First-principles data

DFT-HSE06 predicts that Ga₂In₂ZnAs₄Te (R3m, no. 160) has a calculated E_g of 0.50 eV.
DFT-HSE06 predicts that Ba2Sc2O5 (Pbam) has a calculated E_g of 4.17 eV.
DFT-HSE06 gives Mo₂Rb₃N₅ (R3̄c, no. 167) a calculated E_g of 2.18 eV.
HSE06+D3 gives (SF₃)(BF₄) (trifluorosulfonium tetrafluoroborate) (P2₁3, no. 198) a calculated E_g of 7.77 eV.
DFT-HSE06 predicts that ZnSb₂ (P4₁2₁2, no. 92) has a calculated E_g of 1.36 eV.
TASK predicts that ScAlCO (R-3m) has a calculated E_g of 0.89 eV.
DFT-HSE06 gives CdAg₂SiO₄ (I4̄, no. 82) a calculated E_g of 1.24 eV.
DFT-HSE06 gives B₃N₃H₂ (P2₁/m, no. 11) a calculated E_g of 5.54 eV.
an optimally tuned hybrid with spin-orbit coupling predicts that In₆Cu₃TlGeSe₁₃ (R3, no. 146) has a calculated E_g of 1.62 eV.
DFT-HSE06 predicts that ScZnCuTl₂Se₄ (R3m, no. 160) has a calculated E_g of 0.69 eV.
DFT-HSE06 gives Zr₃YKCs₈Sb₄As₄ (C2, no. 5) a calculated E_g of 1.15 eV.
DFT-HSE06 predicts that Ca3Ta2Nb4O12 (Pmm2) has a calculated E_g of 2.07 eV.
DFT-HSE06 gives GaMg₂AsN₄ (I4̄, no. 82) a calculated E_g of 4.00 eV.
r2SCAN+U predicts that Co₂CuAgO₄ (R3̄m, no. 166) has a calculated E_g of 1.52 eV.
r2SCANh predicts that Sn₅AuIr₄WSc₄Li₅ (I4̄, no. 82) has a calculated E_g of 1.42 eV.
DFT-HSE06 predicts that TaCuAgCsTe₄ (Ama2, no. 40) has a calculated E_g of 1.92 eV.